the clean AlN(101̄0) surface after uptake of 13.0 F atoms/nm² (0.93 nm² cell) was studied in r2SCAN+rVV10 (remark: a rebuilt layer, which a real surface needn't reach; not fully relaxed), where its shift of the vacuum level from the unmodified surface (against the potential deep in the slab) equals 1.89 eV.
polar Pca2₁ Hf₀.₅Zr₀.₅O₂ containing Ga on 6.25% of cation sites together with compensating O-site vacancies on 1.56% of O sites ((111) film at 0% biaxial strain, one quasi-random Hf15Zr15Ga2O63 cell, single domain, axis 1 the long one and 3 along the polarization as counted from fluorite) was studied in DFT (PBEsol) (remark: not checked against measurements), where its elastic constant C11 equals 330 GPa, its elastic constant C22 equals 375 GPa, its elastic constant C33 equals 380 GPa, its elastic constant C23 equals 130 GPa, its elastic constant C13 equals 106 GPa and its elastic constant C12 equals 133 GPa.
Within r2SCAN+rVV10, carbon-doped Hf₀.₅Zr₀.₅O₂ in the polar Pca2_1 phase, C on 3.12% of cation sites (stress-free, one quasi-random Zr16Hf15CO64 cell, lowest unconstrained path found for polarization reversal in 32 formula units) (remark: not checked against measurements) is found to have a switching barrier of 70.1 meV per formula unit.
Within transition-state theory on r2SCAN+rVV10, the reaction N-H* + MoCl5 → N-MoCl4* + HCl at a full inhibitor layer of acetylacetone (enol) (bound by Hacac + NH2* → C5H7O2* + NH3; 3.4 per nm²), less one molecule per cell, on amorphous Si3N4 with 4.3 NH2 and 4.3 NH per nm² (1.16 nm² cell, gas at 10 Pa) (remark: not checked against measurements; from a constrained structure, not a true saddle; its edge-sharing tetrahedra may be unusually reactive; one patch of a glass that a learned potential made; the slab has a lower form; the true top may be higher; with estimated vibrations) is found to have a log10 of the net rate per site in s⁻¹, ignoring competing reactions (250 °C) of -3.8, a log10 of the net rate per site in s⁻¹, ignoring competing reactions (400 °C) of -3.4 and a log10 of the net rate per site in s⁻¹, ignoring competing reactions (550 °C) of -3.1.
An O atom (bonded to 3 Ga and 1 Zn; to 3 Ga without the defect; 3.06 Å from the defect) at an O vacancy holding two H (charge +2; as one H on metal and a hydroxyl; the missing O was bonded to 3 Zn; nearest metals Zn at 1.8 Å, Zn at 2.2 Å, Zn at 2.5 Å, Zn at 3.2 Å and In at 3.7 Å) in melt-quenched amorphous InGaZnO₄ (quench rate 270 K/ps) was studied in HSE06 on r2SCAN geometries (remark: such values missed their lab check; a learned potential made the glass), where its quadrupole coupling C_Q of ¹⁷O equals 3.03 MHz.
A freestanding 0.9 nm (010) film of Si₂Ti [Cmcm] (6 atomic layers, both faces Si-terminated and cut 1.99 Å above the next Ti layer) was studied in PBEsol on rescaled r2SCAN geometries (remark: not checked against measurements), where its excess energy over the bulk crystal (0 K, surplus atoms referred to diamond Si) equals 0.349 eV/atom and its excess energy per nominal surface area (0 K, surplus atoms referred to diamond Si) equals 1.80 J/m².
Within DFT (r2SCAN), an O atom (bonded to 2 In and 2 Zn; 2.83 Å from the defect) at an O vacancy (charge 0; the missing O was bonded to 1 In, 1 Ga and 2 Zn; nearest metals Ga at 1.7 Å, In at 1.8 Å, Zn at 1.9 Å, Zn at 2.8 Å and Zn at 2.9 Å) in amorphous multicomponent oxide with In, Ga and Zn cations in a mole ratio of 5:1:6 (remark: not checked against measurements; a learned potential made the glass; with the core hole its sign may differ) is found to have an initial-state O 1s binding-energy shift (relative to its element's mean in the defect-free film) of -0.35 eV and an initial-state O 1s binding-energy shift (relative to the same atom without the defect) of -0.01 eV.
Within HSE06-D3(BJ)//r2SCAN+rVV10, the reaction Si-H* + HfCp(NMe2)3 → Si-NMe2* + HfH(C5H5)(NMe2)2 (ligand's swap with surface hydrogen) on H-covered Si(100)-(2×1) at 1 ML (one H per dimer atom) (1.18 nm² cell) (remark: not checked against measurements; a lower path may exist) is found to have an activation barrier (from the adsorbed state) of 1.20 eV, a transition-state energy (relative to the separated reactants) of 0.39 eV, a reverse barrier (from the adsorbed products) of 0.86 eV and an overall barrier (largest rise from any state to a later one, desorption included) of 1.20 eV.
Within ωB97M(2) with measured sublimation enthalpies, the reaction Ru(CH2CHCH2)2(cod)(g) + 3 CH3CH(CH3)OH(g) → Ru(s) + 3 CH3C(CH3)O(g) + 14/3 CH3CHCH2(g) (cod: 1,5-cyclooctadiene) (remark: the same calculation in ωB97M-V missed its lab check) is found to have a reaction enthalpy at 298 K of 0.95 eV.
Within hybrid DFT (HSE06), interstitial Ru in monoclinic HfO2 [P21/c] (net spin 1 μB at charge +3 and 2 μB at charge +2) (remark: a lower electronic state was found; the spin is unsure; the host also self-traps holes; such energies were too low in their lab check) is found to have a vertical emission energy if radiative (hole capture at charge +2) of 0.40 eV and a vertical photoionization energy (hole release from charge +3) of 4.04 eV.
Within ωB97M-V//ωB97X-D3(BJ), gaseous (CH3)2CC(O)OH (remark: not checked against measurements) is found to have an adiabatic ionization energy (the cation is rearranged) of 7.08 eV.
the reaction Mo((CH3)3CN)(N(CH3)2)* → Mo((CH3)3CN)* + N(CH3)2* on Mo(110) was studied in harmonic transition-state theory on r2SCAN+rVV10//rev-vdW-DF2 (remark: the same calculation in rev-vdW-DF2 missed its lab check on barriers), where its log10 of the forward rate constant in s⁻¹ (200 °C) equals 5.7, its log10 of the forward rate constant in s⁻¹ (300 °C) equals 7.0 and its log10 of the forward rate constant in s⁻¹ (400 °C) equals 7.9.
the dipolar dissociation (DD) channel e⁻ + RuOF₄ → F⁻ + [RuOF₃]⁺ + e⁻ (gas phase) was studied in r2SCAN-D4//ωB97X-D3(BJ) (remark: not checked against measurements), where its thermochemical threshold energy at 0 K equals 10.47 eV.
Within ωB97M-V//ωB97X-D3(BJ), gaseous TaO(OMe) (name: methoxooxotantalum) (remark: spin-contaminated) is found to have an electronic energy of the triplet relative to the singlet of 0.46 eV.
the perovskite polymorph of BaZrO₃ (stress-free, space group I4/mcm) was studied in r2SCAN+rVV10 (remark: not checked against measurements; its symmetry isn't settled), where its effective coordination number of Zr equals 6, its largest displacement of Zr from its ideal site equals 0.00 Å and its largest displacement of O from its ideal site equals 0.10 Å.
Heusler AlAu₂Sc (r2SCAN structure) was studied in DFT (PBEsol), where its product ρλ of resistivity and mean free path (constant mean free path) equals 10.2 ×10⁻¹⁶ Ω m².
the gas-phase ion-pair formation e⁻ + MgCl(OEt) → Mg(OEt)⁺ + Cl⁻ + e⁻ was studied in PBE0-D3(BJ)//ωB97X-D3(BJ) (remark: not checked against measurements), where its thermochemical threshold energy at 0 K equals 8.50 eV.
an isolated pair of neutral B and Ga atoms (lowest electronic state found, relative to the separate atoms) was studied in scalar-relativistic r2SCAN (remark: not checked against measurements), where its interaction energy (0.1 Å apart) equals 10847.7 eV, its interaction energy (0.125 Å apart) equals 7527.9 eV, its interaction energy (0.15 Å apart) equals 5448.6 eV, its interaction energy (0.2 Å apart) equals 3090.8 eV, its interaction energy (0.25 Å apart) equals 1906.8 eV and its interaction energy (0.3 Å apart) equals 1263.2 eV.
the reaction CH3CH2CH2* → CH3CH2CH* + H* on Co/Si-terminated CoSi(100) was studied in harmonic transition-state theory on r2SCAN+rVV10//rev-vdW-DF2 (remark: the same calculation in rev-vdW-DF2 missed its lab check on barriers; the slab's lower magnetic state isn't used), where its log10 of the forward rate constant in s⁻¹ (200 °C) equals 7.4, its log10 of the forward rate constant in s⁻¹ (300 °C) equals 8.5, its log10 of the forward rate constant in s⁻¹ (400 °C) equals 9.2 and its log10 of the backward rate constant in s⁻¹ (300 °C, per site at unit coverages) equals 11.2.
the gas-phase formation of Sn(HCOO)Cl₃ and HCl from SnCl₄ and HCOOH by protonolysis was studied in CCSD(T)//ωB97X-D3(BJ) (remark: the same calculation in ωB97M-V missed its lab check on activation energies; its basis overbinds saddles with such heavy atoms, so the barrier is probably too low), where its activation enthalpy at 298 K (from separated reactants, singlet path) equals 43.9 kJ/mol.
BMe3 adsorbed on α-cristobalite SiO2(101) with 4.9 single silanols per nm² (coverage 0.61 per nm², intact) was studied in ωB97M-V//r2SCAN+rVV10 (remark: the same calculation in r2SCAN+rVV10 missed its lab check), where its adsorption energy (negative if bound) equals -0.43 eV.
A complex of an O vacancy and O-site C (V_O–C_O) in cubic O₃Y₂ (in the lowest form on its migration path) was studied in DFT (PBEsol) (remark: a rival form or path lies close; not checked against measurements), where its relaxation volume (charge 0) equals -1.1 Å³.
a stack of monoclinic HfO2(010) between TiN(001) electrodes (interface 1) was studied in DFT (r2SCAN) (remark: one small model of the interface), where its areal density of N-Hf bonds from electrode to oxide equals 6.6 per nm², its mean length of N-Hf bonds from electrode to oxide equals 2.35 Å, its areal density of Ti-O bonds from electrode to oxide equals 11.2 per nm² and its mean length of Ti-O bonds from electrode to oxide equals 2.16 Å.
the gas-phase dissociative ionization e⁻ + IrCp(CO)(PMe3) → IrCp(PMe3) + CO⁺ + 2 e⁻ was studied in r2SCAN-D4//ωB97X-D3(BJ) (remark: not checked against measurements), where its thermochemical threshold energy at 0 K equals 17.20 eV.
the reaction CHCHCCH* → CHCCHC* + H* on Ir(211) was studied in rev-vdW-DF2 (remark: this method missed its lab check), where its activation barrier from the adsorbed reactant equals 0.71 eV.
An O atom (bonded to 3 In and 1 Zn; 3.44 Å from the defect) at an O vacancy (charge 0; the missing O was bonded to 2 In, 1 Ga and 1 Zn; nearest metals Zn at 1.4 Å, In at 2.3 Å, In at 2.4 Å, Ga at 2.4 Å and Zn at 3.5 Å) in amorphous multicomponent oxide with In, Ga and Zn cations in a mole ratio of 2:1:1 was studied in DFT (r2SCAN) (remark: such values missed their lab check; a learned potential made the glass; it may ionize in a larger cell), where its quadrupole coupling C_Q of ¹⁷O equals 2.19 MHz and its field-gradient asymmetry η equals 0.18.
Within r2SCAN+rVV10, the 8-formula-unit anatase TiO₂ cell containing 2 substitutional La_Ti and 2 interstitial Li_i (lowest arrangement found, stress-free, space group P-1, the ideal anatase cell's axes a ≤ b) (remark: not checked against measurements; the anatase cell is partly reconstructed) is found to have a lattice constant a of 3.759 Å, a lattice constant b of 3.845 Å, a lattice constant c of 11.201 Å, a volume per formula unit of 39.60 Å³ and a largest deviation of a cell angle from 90° of 11.5 degrees.
Within binary-encounter-Bethe (BEB) theory on Hartree-Fock orbitals with an ωB97M-V threshold, gaseous LaCl3(OMe2) (name: trichloro(dimethyl ether)lanthanum) (remark: not checked against measurements; Hartree-Fock's electronic state may differ from DFT's) is found to have a total electron-impact ionization cross section at 100 eV of 20.5 Å², a total electron-impact ionization cross section at 200 eV of 16.1 Å², a total electron-impact ionization cross section at 500 eV of 9.36 Å² and a total electron-impact ionization cross section at 1000 eV of 5.65 Å².
gaseous FeBr2(CO)2⁺ (sextet, cation of: dibromodicarbonyliron) was studied in ωB97X-D3(BJ) (remark: a ground state's spin is unsure), where its zero-point energy equals 0.453 eV, its lowest harmonic wavenumber equals 35 cm-1 and its highest harmonic wavenumber equals 2355 cm-1.
Within transition-state theory on r2SCAN on r2SCAN+rVV10 geometries, one CO molecule in hydrogenated amorphous silicon (a-Si:H) containing 10% hydrogen (H₁₂Si₁₀₈ supercell) (remark: not checked against measurements; a learned potential made the glass; for the intact gas, which may also react with the glass; may be too low, as a cell with no path isn't counted; uncertain by an order of magnitude or more; a real film may be far more permeable; in some cells the gas is partly an ion, which semilocal DFT favours) is found to have a log10 of the permeability in mol/(m s Pa) (dilute gas, 25 °C, median over 2 cells) of -52.1, a log10 of the permeability in mol/(m s Pa) (dilute gas, 200 °C, median over 2 cells) of -38.6 and a log10 of the permeability in mol/(m s Pa) (dilute gas, 400 °C, median over 2 cells) of -31.7.
Within r2SCAN+rVV10, a C atom (bonded to H, 2 C and Ru; C-C 1.41 to 1.43 Å, C-Ru 2.19 Å; one of 2 alike) of gaseous tricarbonyl(1,3-cyclohexadiene)ruthenium (Ru(chd)(CO)3) (isolated molecule) is found to have a bond length C-H of 1.08 Å.
the gas-phase dissociation Ru(CO)4(NMe3)⁺ → Ru(CO)4 + NMe3⁺ was studied in ωB97M-V//ωB97X-D3(BJ) (remark: not checked against measurements), where its dissociation energy at 0 K equals 2.24 eV.